Calculated properties

1. TMS-functionalized α-cristobalite SiO₂(101) with 2.4 O-TMS and 2.4 OH per nm², C atom (in a molecule with no bond to the surface; bonded to H and 2 C; one of 5 alike) of intact adsorbed aniline, coverage 0.61 per nm²: r2SCAN on r2SCAN+rVV10 geometries (remark: one of several forms of this termination) ground-state Bader charge of C 0.04 e, Bader charge on C in the core-hole state, including the charge of the hole -1.26 e, number of electrons gained by the adsorbate on core-hole formation from Bader analysis, which overestimates the charge transfer 0.09, difference between the highest and lowest initial-state C 1s shifts of like atoms 0.22 eV
2. amorphous In-Ga-Zn-O (In:Ga:Zn = 4:2:3), O atom (bonded to 3 In and 1 Zn; 2.56 Å from the defect) at an O vacancy holding one H (charge -1; as H on metal; the missing O was bonded to 3 In and 1 Zn; nearest metals In at 1.9 Å, In at 2.2 Å, In at 2.2 Å, In at 2.4 Å and Zn at 2.9 Å): r²SCAN (remark: such values missed their lab check; a learned potential made the glass; it may ionize in a larger cell; metals trap two of the electrons, and in HSE06 such forms are almost never as stable as charge +1; the sign means little, as η is near 1) C_Q(¹⁷O) -3.10 MHz, asymmetry η_Q of the quadrupole coupling tensor 0.91
3. amorphous InGaZnO₄ cooled from the melt at 3 K/ps, In atom (neighbours O at 2.08, 2.22, 2.29, 2.38 and 2.39 Å; H at 1.79 Å; nearest metal Ga at 3.02 Å; 1.79 Å from the defect) at interstitial H (charge -1; as H on metal; nearest metals In at 1.8 Å, Ga at 2.1 Å, Ga at 2.6 Å, Ga at 2.8 Å and Ga at 2.8 Å): HSE06 on r2SCAN geometries (remark: such values missed their lab check, which had only other elements; a learned potential made the glass; usually not the lowest form at this charge; includes a lasting rearrangement of the glass) ¹¹⁵In NMR quadrupolar coupling parameter C_Q -416 MHz, asymmetry η_Q of the quadrupole coupling tensor 0.45
4. polar orthorhombic (Pca21) HfO2 with Si on 3.12% of the cation sites and uncompensated vacancies on 1.56% of the O sites, stress-free, one quasi-random Hf31SiO63 cell, uniform polarization reversal through the tetragonal structure: HSE06 on r2SCAN+rVV10 geometries (remark: not checked against measurements) ferroelectric switching energy barrier 46.7 meV per formula unit
5. hydroxylated rutile SnO2(110), with 4.7 terminal OH and 4.7 bridging OH per nm², after replacing 2.3 OH per nm² by Cl, 1.29 nm² cell: r2SCAN+rVV10 (remark: sensitive to the slab's thickness) highest occupied state of the slab's upper half relative to the vacuum level -7.57 eV, lowest unoccupied state in the upper half of the slab, referenced to the vacuum level -5.72 eV
6. gaseous GaCl3(C2H4), name: trichloro(ethylene)gallium: ωB97X-D3(BJ) gallium–chlorine distance (centre to ligand) 2.137 Å, gallium–carbon distance (centre to ligand) 2.566 Å, smallest C2H4-Ga-Cl angle 96 degrees, largest C2H4-Ga-Cl angle 101 degrees, θ_min(Cl–Ga–Cl) 117 °, maximum Cl-Ga-Cl angle 118 °
7. elemental tantalum [Im3̄m], random distribution of interstitial hydrogen, 3.0 per 100 lattice sites: LDA on PBEsol geometries Fermi-level DOS per atom 1.2 states/(eV atom)
8. monoclinic HfO₂, space group P21/c, doped with magnesium (3.12% of cation sites) and containing 1.56% compensating oxygen vacancies, clamped to the polar phase's (001) plane at 0% biaxial strain, in its own lowest orientation, one quasi-random Hf31MgO63 cell: r2SCAN+rVV10 (remark: not checked against measurements) computed band gap E_g (counting any defect levels) 4.47 eV